DFT results

Compound, Symmetry, Case, Theory, Result, lab value
AgZnGaTe₃, #20, (301) face, r2SCAN+rVV10, E_surf 0.5 J/m², -
Hg₂SnSiP₄, #82, "temperature: 300, mass of: Hg, mass: 24.3", "Boltzmann equation in r2SCAN, with Hg's mass set to 24.3", "coherence fraction κC/(κP + κC) at room temperature from r2SCAN BTE calculations with one element's mass modified 2.34 %; r2SCAN BTE 4ph share of heat-carrying phonon scattering at room temperature with mass substitution on one element 13.5 %; κ-weighted median phonon MFP at room temperature with mass substitution on one element (Boltzmann transport, r2SCAN meta-GGA) 139.6 nm; BTE-calculated LTC along the a axis at room temperature using r2SCAN with one element assigned a different mass 7.32 W m-1 K-1; b-direction κph at room temperature from the Peierls–Boltzmann equation at the r²SCAN level, with one element assigned a different atomic mass 7.32 W m-1 K-1; κph ∥ c (300 K, phonon BTE, DFT-r2SCAN, modified mass for one element) 6.90 W m-1 K-1", -
LaZn2, Imma, -, anisotropic Eliashberg theory in PBEsol, superconducting critical temperature Tc (anisotropic Migdal–Eliashberg) 4.0 K, -
diniobium carbide, #60, (102) face, r2SCAN, E_surf 2.9 J/m², -
Cd₅SeS₄, #82, -, r2SCAN+rVV10, magnetic moment 0.0 μ_B/atom, -
orthorhombic magnesium silicon nitride, -, -, Boltzmann equation in the hybrid HSE06, "relative coherence contribution to the lattice thermal conductivity at room temperature (BTE, HSE06) 0.54 %; ratio of largest to smallest principal lattice thermal conductivity at room temperature from the phonon Boltzmann equation at the HSE06 level 1.14; smallest eigenvalue of κ_lat (HSE06, phonon BTE, T = 300 K) 53.64 W m-1 K-1; mean relative phonon linewidth at room temperature (BTE, HSE06) 0.42 %; average lattice thermal conductivity at room temperature (HSE06) 58.52 W m-1 K-1", thermal conductivity = 21.9 W/(m K) (ceramic)
ScTiGe₄, #38, (015) face, r2SCAN, E_surf 1.2 J/m², -
Tb2Co2Ge, Cmmm, -, r2SCAN, shear modulus 36 GPa; E-modulus 95 GPa, -
BaCo2(PO4)2·H2O, C2, -, r2SCAN+U, formation enthalpy -2.2 eV/atom, -
Ba2S, P4/nmm, (111) surface, r2SCAN, WF 2.1 eV, -
KSrP, #62, -, G0W0 with spin-orbit coupling, calculated electronic band gap 2.6 eV, -
AuSb₃, #166, -, anisotropic Eliashberg theory in r2SCAN, "Tc (anisotropic Eliashberg, r2SCAN) 6.0 K", "Au0.25Sb0.75 (alloy, simple cubic, Pm-3m): superconducting temperature = 6.7 K (metastable phase)"